Calculated properties

crystal & case & method & remark & ground-state partial charge on Zn from Bader analysis [e] & Bader charge on Zn in the core-hole state, including the charge of the hole [e] \\
\hline
clean wz-ZnO(10-10) surface & surface Zn atom (bonded to 3 O, and to Cl of the adsorbate; 0.1 Å below the adsorbate-free surface's top heavy atom) beside the adsorbed product of the step Si2Cl6 → SiCl3* + SiCl3* (SiCl3 = trichlorosilyl), coverage = 0.75/nm2 & r²SCAN on r²SCAN+rVV10 geometries & the product may have lower forms & 1.25 & 1.83 \\